Computed values

SG4 predicts that Hf substituting for Zr in Zr2Ti3Ir (space group R-3m) (1 in 8) has a substitution energy E_sub of 0.1 eV.

AM05 gives the point defect Bi_{Sn} (site 1 of 3) in CdSn5Te6 (space group C2/m) (substituted fraction x = 1/15) (remark: doubtful: it includes the strain energy of another functional's geometry) a substitution energy E_sub of 0.3 eV.

MACE-MPA-0 (machine-learned potential) gives Ge substituting for Al in CaAl2B2O7 (space group R32) (1 in 8) a substitution energy E_sub of 4.9 eV.

hybrid DFT (HSE06) predicts that the point defect Cr_{Ti} in ilmenite MgTiO3 (substituted fraction x = 1/8) has a substitution energy E_sub of 4.3 eV.

PET-OMAD-S (machine-learned potential) predicts that the point defect Ti_{W} (site 3 of 4) in Ta2W3 (space group P4/mmm) (substituted fraction x = 1/24) has a substitution energy E_sub of -0.1 eV.

DFT (LDA) gives the point defect Al_{Zn} (site 1 of 3) in Cd3Zn3S5Se (space group P1) (substituted fraction x = 1/6) (remark: doubtful: it includes the strain energy of another functional's geometry) a substitution energy E_sub of 0.6 eV.

optB88-vdW gives the point defect Pb_{As} (site 3 of 3) in Ca2NbNi3As4 (space group C222) (substituted fraction x = 1/12) (remark: doubtful: it includes the strain energy of another functional's geometry) a substitution energy E_sub of 2.0 eV.

DFT (r2SCAN) predicts that Ir substituting for Ru (next to 3 Pt and 9 Ru) in Ru5Pt (space group P-62m) (1 in 30) has a substitution energy E_sub of 0.0 eV.